Simulation summary

Formula & Symmetry & Case & Method & Computed electronic band gap [eV] & experiment \\
\hline
C3S8 & #2 & at 3 gigapascals & GLLB-SC & 1.84 & - \\
Co2USi2 & #69 & +3% isotropic strain within the (001) plane & hybrid DFT (HSE06) & 0.00 & - \\
MgBH5 & #15 & - & B3PW91 & 6.01 & - \\
ZnSnPb2Se4 & #6 & - & DFT (LDA) & 0.49 & - \\
Eu2H3Cl & P-3m1 & +0.8% biaxial strain in the (0001) plane & PBEsol+SOC & 0.00 & - \\
Mg4WTe3O16 & C2 & -3% biaxial strain in the (001) plane, other dimensions held & RS-DDH & 5.30 & - \\
ordered Al0.25Ga0.75Te0.25Se0.25S0.5 & #1 & P1 site ordering, fraction of unlike pairs = 0% & HSE06+D3 & 1.92 & - \\
PtBaTeS6 & #149 & - & hybrid DFT (HSE06) & 1.41 & - \\
NbCs3O4 & #44 & - & LDA+U & 3.18 & - \\
CTe2 (carbon ditelluride) & #60 & - & evGW0@r2SCAN & 2.50 & - \\
NbCo2Sn & Fm-3m & - & DFT (LDA) & 0.00 & - \\
BaAu5 & P6/mmm & - & WC & 0.00 & band gap 0 eV (a metal, no gap) \\
C16H8F6O6S2 & P-1 & - & DFT (LDA) & 1.93 & - \\
Na4SnP2 & R-3m & - & hybrid DFT (HSE06) & 0.00 & - \\
Ni2Pd2SbAs & P4mm & - & BLYP & 0.00 & - \\
GaNiPtCu & #129 & - & HISS & 0.00 & - \\
CdHgS2 & P4/mmm & - & MN12-L & 0.00 & - \\
ordered Mg0.125Zn0.875O & #156 & - & DFT (r2SCAN) & 1.53 & - \\
MoNb4Si3C8 & #156 & +1.6% isotropic strain within the (0001) plane & hybrid DFT (HSE06) & 0.00 & - \\
Cd4SrO5 & #12 & - & DFT (PBEsol) & 0.29 & - \\
Al5PtTi4 & #123 & - & TPSS & 0.00 & - \\
Mg2Sc2Pd3Pt9 & Cm & Cm order with 42% unlike pairs & hybrid DFT (HSE06) & 0.00 & - \\
Cs4Ca4AsPSb2 & Fmm2 & - & B3LYP & 2.71 & - \\
Sc3P2Bi & #194 & under uniaxial strain of -1.5% in the [0001] direction & DFT (r2SCAN) & 0.00 & - \\